| crystal | case | theory | remark | transition-state energy relative to the adsorbed state [eV] | transition-state energy relative to the separated reactants [eV] | reverse barrier height with respect to the products in their adsorbed state [eV] | overall energy barrier including desorption (largest rise from any state to a later one) [eV] |
|---|---|---|---|---|---|---|---|
| silanol-terminated SiO2(101) in the α-cristobalite structure, αOH = 4.9 OH/nm² (single silanols only) | reaction O-Ni(iPr-amd)* + H2S → O-Ni(SH)* + HiPr-amd (co-reactant's ligand exchange; following O-H* + Ni(iPr-amd)2 → O-Ni(iPr-amd)* + HiPr-amd; the grafted Ni is bonded to one O and one OH of the surface; iPr-amd = N,N'-diisopropylacetamidinato), surface supercell of 1.63 nm² | HSE06-D3(BJ)//r2SCAN+rVV10 | r2SCAN+rVV10 missed its lab check on barriers; a lower path may exist; a spin crossing wasn't calculated; the reference surface isn't in its lowest form; the reference surface relaxed to a lower form | 0.79 | 0.25 | 1.06 | 0.96 |